Simulation summary

| crystal | space group | system | theory | remark | energy of formation [eV per atom] |
|---|---|---|---|---|---|
| Sr3Al2SnGe | Imm2 | - | r²SCAN | - | -0.60 |
| La2Ag3Pd | Pmm2 | - | AM05 | doubtful: it includes the strain energy of another functional's geometry | -0.37 |
| Hf3Zr3PtSb2 | P-62m | - | PET-MAD-S 1.6 (machine-learned potential) | - | -0.79 |
| AuInGeSe4 | I-4 | - | GAM | - | -0.25 |
| YFe2S6 | P-31m | - | PBEsol | - | -0.71 |
| CrMnSb2O8 | Cmmm | - | optPBE-vdW | doubtful: it includes the strain energy of another functional's geometry | -1.73 |
| Sc3AsS | P2_1/m | - | PBEsol | - | -1.41 |
| Ta3MoN2 | P-3m1 | P-3m1 order with 25% unlike pairs | HSE06 | doubtful: it includes the strain energy of another functional's geometry | -0.67 |
| C3Ge3Si2 | R3m | - | PBEsol | - | 0.98 |
| In2B2PSb3 | P-4m2 | - | HSE06 | doubtful: it includes the strain energy of another functional's geometry | 0.21 |
| UNiC2 | P4/nmm | - | MACE-MPA-0 (machine-learned potential) | - | -0.19 |
| Ge2SnS2Te | P3m1 | - | PET-MAD-S 1.6 (machine-learned potential) | - | -0.19 |